KNaAl2S4 (space group I-4, no. 82); HSE06; computed band gap E_g: 4.56 eV
NaPS3 (space group R3c, no. 161); r2SCAN+rVV10; computed band gap E_g: 2.04 eV